{"formula": "BeCu2SiSe4", "sg": "I-4", "xc": "DFT-r2SCAN", "net moment [μB/atom]": 0.00}
{"formula": "Cs2Sn2O3", "sg": "Pnma", "xc": "r2SCAN+rVV10", "net moment [μB/atom]": 0.00}
{"formula": "Ta2Sr4O9", "sg": "P-3c1", "xc": "DFT-HSE06", "net moment [μB/atom]": 0.00}
{"formula": "Sn15MnO32", "sg": "Fmmm", "xc": "B3LYP", "remark": "the magnetic order is undecided", "net moment [μB/atom]": 0.06}